DFT results

PBEsol+D3 predicts that Cd2Ge2N3Cl3 [R3] (remark: doubtful: it includes the strain energy of another functional's geometry) has a ΔEf of -0.3 eV atom⁻¹.

DFT-r2SCAN gives ordered In0.5Al0.5As0.75P0.25 [P1] a ΔEf of -0.5 eV atom⁻¹.

rVV10 predicts that ordered Sn0.5Ge0.5Se0.5Te0.5 [Pm] has a ΔEf of -0.3 eV atom⁻¹.

DFT-PBE gives InGaAlP3 [Cm] a ΔEf of -0.4 eV atom⁻¹.

DFT-PBEsol predicts that ordered K0.8Li0.2F [R-3m] has a ΔEf of -2.7 eV atom⁻¹.

DFT-PBEsol gives ordered PbS0.5Se0.5 [R-3m] a ΔEf of -0.5 eV atom⁻¹.

DFT-PBE gives PtPdMg2 [C2/m] a ΔEf of -0.6 eV atom⁻¹.

PET-OMat-S (machine-learned potential) predicts that Co2Al13Zn [Amm2] (remark: doubtful: it relaxed to a cell whose proportions differ from the given one's by over 8%) has a ΔEf of 0.0 eV atom⁻¹.